Compound, Symmetry, System, Method, Remark, Result
monoclinic hafnium(IV) oxide, P2₁/c, "Al-for-Hf substitution, total spin moment of 1 μB in the 0 charge state and 0 μB in the -1 charge state", HSE06, the same atoms are lower as another defect, ΔQ (0/-1) 3.38 amu^½ Å; maximum displacement of any atom between the q = 0 and q = -1 geometries 0.22 Å
diamond cubic elemental silicon, Fd3̄m, "Os interstitial, total spin moment of 1 μB in the +1 charge state and 2 μB in the 0 charge state", HSE06, -, ΔQ (+1/0) 0.63 amu^½ Å; maximum displacement of any atom between the q = +1 and q = 0 geometries 0.03 Å
beta-Si3N4, P63/m, "O on N's site, on the N site with 3 Si neighbours at a mean 1.74 Å, net spin 1 μB at charge -2 and 0 μB at charge -3, in a metastable form at charge -3", HSE06, it has rearranged away from the named sites; one charge is never the lowest (negative U), ΔQ (-2/-3) 1.76 amu^½ Å; maximum displacement of any atom between the q = -2 and q = -3 geometries 0.17 Å
4H-carborundum, P6₃mc, "Ir interstitial, total magnetic moment 1 μB for q = +2 and 0 μB for q = +1, metastable configuration at q = +2", HSE06, one charge is never the lowest (negative U), ΔQ (+2/+1) 1.67 amu^½ Å; maximum displacement of any atom between the q = +2 and q = +1 geometries 0.10 Å
quartz (silicon(IV) oxide), P3₂21, "Mg-Sn pair (Mg_Si–Sn_Si), total magnetic moment 2 μB for q = +2 and 1 μB for q = +1, metastable configuration at q = +1", HSE06, it has rearranged away from the named sites; the same atoms are lower as another defect, ΔQ (+2/+1) 2.81 amu^½ Å; maximum displacement of any atom between the q = +2 and q = +1 geometries 0.22 Å
wurtzite gallium mononitride, -, "Li-vacancy pair (Li_Ga–v_N), total magnetic moment 1 μB for q = 0 and 0 μB for q = -1, metastable configuration at q = -1", DD-r2SCAN, one charge is never the lowest (negative U), ΔQ (0/-1) 3.74 amu^½ Å; maximum displacement of any atom between the q = 0 and q = -1 geometries 0.27 Å
indium gallium zinc oxide, P2/m, "vacancy-H pair (v_Ga–Hᵢ), ordered-cation model, N↑ − N↓ equivalent to 1 μB at q = -1 and 0 μB at q = -2", DD-r2SCAN, one charge is never the lowest (negative U), ΔQ (-1/-2) 3.81 amu^½ Å; maximum displacement of any atom between the q = -1 and q = -2 geometries 0.22 Å
zinc-blende SiGe, F-43m, "N on Si's site, an ordered alloy, net spin 0 μB at charge +1 and 1 μB at charge 0", HSE06, -, ΔQ (+1/0) 0.68 amu^½ Å; maximum displacement of any atom between the q = +1 and q = 0 geometries 0.02 Å